{"compound": "In3Ga2P3As2", "space_group": "Cm", "method": "PBE", "calculated ε(lowest unoccupied) − ε(highest occupied) [eV]": 0.191}
{"compound": "ordered Si0.5Ge0.5", "space_group": "Pmma", "system": "(001) face, H-passivated thin film, t = 16.5 Å", "method": "MS2", "ionization potential (IP) [eV]": 4.8}